crystal; system; method; remark; result
freestanding HfO2 membrane with (112) faces and 8 cation layers, derived from the tetragonal P42/nmc polymorph; indexed on a 3.6 × 3.6 × 5.2 Å cell, with 1 × (3 O replaced by 2 N) on each face per 36 Å² cell; r2SCAN+rVV10; "not checked against measurements; it may have no barrier to the lower form; only metastable; the k-mesh can miss a band edge"; "mean IE of the two faces 5.56 eV; depth of the conduction band minimum below the vacuum level, averaged over both faces 1.62 eV"
unsupported (10-10) nanosheet of 6 cation layers taken from the wurtzite polymorph of AlN (P6_3mc); 3×2 cell, bare, doped with 1 Ga for Al per 92 Å² cell, dopants in the second cation layer; one-shot HSE06 on r2SCAN+rVV10 orbitals and geometries; "not checked against measurements; the k-mesh can miss a band edge"; "dopant-side surface ionization potential 6.45 eV; VBM depth below the far-side vacuum level 6.44 eV; electron affinity χ on the dopant side 2.50 eV; electron affinity of the far surface 2.49 eV; theoretical band gap E_g (counting any surface states) 4.0 eV"
a free-standing (-111) film of 6 cation layers cut from monoclinic (P21/c) ZrO2; bare, doped with 1 Sn for Zr per 44 Å² cell, dopants in the outermost cation layer; one-shot HSE06 on r2SCAN+rVV10 orbitals and geometries; "not checked against measurements; the k-mesh can miss a band edge"; "dopant-side surface ionization potential 7.66 eV; VBM depth below the far-side vacuum level 7.60 eV; electron affinity χ on the dopant side 2.94 eV; electron affinity of the far surface 2.88 eV; theoretical band gap E_g (counting any surface states) 4.7 eV"
isolated slab with 6 metal-atom layers built from bulk P21/c Hf0.5Zr0.5O2 in the (111) orientation; Hf and Zr in alternate planes, bare, doped with 1 Si for Hf per 49 Å² cell, dopants in the second cation layer; one-shot HSE06 on r2SCAN+rVV10 orbitals and geometries; "not checked against measurements; the k-mesh can miss a band edge"; "dopant-side surface ionization potential 7.62 eV; VBM depth below the far-side vacuum level 7.65 eV; electron affinity χ on the dopant side 2.33 eV; electron affinity of the far surface 2.35 eV; theoretical band gap E_g (counting any surface states) 5.3 eV"
polar o-phase (Pca21) Hf0.5Zr0.5O2 (100) film with 6 layers of metal ions and vacuum on both sides; polar axis c, Hf and Zr in alternate planes, 1×2 cell, bare, doped with 1 Ce for Hf per 51 Å² cell, dopants in the outermost cation layer at the face with the lower vacuum level before doping; r2SCAN+rVV10; "not checked against measurements; the doped film is only metastable; includes a lasting rearrangement of the host; the k-mesh can miss a band edge"; "ionisation energy at the face with the higher vacuum level before doping 7.59 eV; IE at the face with the lower vacuum level in the undoped film 7.04 eV; electron affinity of the surface that had the higher vacuum level before doping 5.83 eV; electron affinity at the face with the lower vacuum level before doping 5.28 eV; theoretical band gap E_g (counting any surface states) 1.8 eV"
polar o-phase (Pca21) ZrO2 (010) film with 6 layers of metal ions and vacuum on both sides; polar axis c, 2×1 cell, bare, doped with 1 Ge for Zr per 54 Å² cell, dopants in the outermost cation layer; r2SCAN+rVV10; "not checked against measurements; the k-mesh can miss a band edge"; "dopant-side surface ionization potential 7.81 eV; VBM depth below the far-side vacuum level 8.00 eV; electron affinity χ on the dopant side 3.75 eV; electron affinity of the far surface 3.94 eV; theoretical band gap E_g (counting any surface states) 4.1 eV"
freestanding ZrO2 membrane with (101) faces and 6 cation layers, derived from the tetragonal P42/nmc polymorph; indexed on a 3.6 × 3.6 × 5.2 Å cell, with 2 H2O taken up on each face, doped with 1 La for Zr and 1 interstitial H per 45 Å² cell, dopants in the second cation layer; r2SCAN+rVV10; "not checked against measurements; sensitive to the arrangement of H; the k-mesh can miss a band edge"; "dopant-side surface ionization potential 6.91 eV; VBM depth below the far-side vacuum level 6.88 eV; electron affinity χ on the dopant side 2.52 eV; electron affinity of the far surface 2.48 eV; theoretical band gap E_g (counting any surface states) 4.4 eV"
freestanding Hf0.5Zr0.5O2 membrane with (010) faces and 6 cation layers, derived from the antipolar orthorhombic Pbca polymorph; indexed on a 10.0 × 5.2 × 5.1 Å cell, Hf and Zr in alternate planes, with 2 × (O replaced by 2 F) on each face per 51 Å² cell; one-shot HSE06 on r2SCAN+rVV10 orbitals and geometries; "this method missed its lab check; the k-mesh can miss a band edge"; "bulk-based ionization potential (IP) of the surface with higher E_vac 9.17 eV; IP (bulk VBM, lower-vacuum-level side) 8.99 eV"
a free-standing (110) film of 6 cation layers cut from rutile (P42/mnm) GeO2; 2×1 cell, bare, doped with 2 N for O and 1 O vacancy per 36 Å² cell, dopants in the second cation layer; one-shot HSE06 on r2SCAN+rVV10 orbitals and geometries; "not checked against measurements; the k-mesh can miss a band edge"; "dopant-side surface ionization potential 6.85 eV; VBM depth below the far-side vacuum level 8.52 eV; electron affinity χ on the dopant side 4.99 eV; electron affinity of the far surface 6.67 eV; theoretical band gap E_g (counting any surface states) 1.9 eV"
isolated slab with 6 metal-atom layers built from bulk P21/c Hf0.5Zr0.5O2 in the (001) orientation; Hf and Zr in alternate planes, 2×1 cell, bare, doped with 2 Lu for Hf and 1 O vacancy per 53 Å² cell, dopants in the outermost cation layer at the face with the lower vacuum level before doping; one-shot HSE06 on r2SCAN+rVV10 orbitals and geometries; "not checked against measurements; the k-mesh can miss a band edge; 4f levels left out"; "ionisation energy at the face with the higher vacuum level before doping 8.53 eV; IE at the face with the lower vacuum level in the undoped film 7.65 eV; electron affinity of the surface that had the higher vacuum level before doping 3.27 eV; electron affinity at the face with the lower vacuum level before doping 2.39 eV; theoretical band gap E_g (counting any surface states) 5.3 eV"
a free-standing (101) film of 6 cation layers cut from anatase (I41/amd) TiO2; 2×1 cell, bare, doped with 1 La for Ti and 1 F for O per 39 Å² cell, dopants in the second cation layer; one-shot HSE06 on r2SCAN+rVV10 orbitals and geometries; "not checked against measurements; the k-mesh can miss a band edge"; "dopant-side surface ionization potential 7.71 eV; VBM depth below the far-side vacuum level 8.37 eV"
freestanding ZrO2 membrane with (101) faces and 6 cation layers, derived from the tetragonal P42/nmc polymorph; indexed on a 3.6 × 3.6 × 5.2 Å cell, 1×2 cell, bare, doped with 1 Si for Zr per 91 Å² cell, dopants in the outermost cation layer; one-shot HSE06 on r2SCAN+rVV10 orbitals and geometries; "not checked against measurements; the k-mesh can miss a band edge"; "dopant-side surface ionization potential 7.97 eV; VBM depth below the far-side vacuum level 7.53 eV; electron affinity χ on the dopant side 2.80 eV; electron affinity of the far surface 2.36 eV; theoretical band gap E_g (counting any surface states) 5.2 eV"
isolated slab with 8 metal-atom layers built from bulk P21/c ZrO2 in the (-101) orientation; with 4 H2O taken up on each face per 35 Å² cell; r2SCAN+rVV10; "not checked against measurements; some molecules are loosely bound and turn easily; sensitive to the arrangement of H; the k-mesh can miss a band edge"; "mean IE of the two faces 7.03 eV; depth of the conduction band minimum below the vacuum level, averaged over both faces 2.79 eV"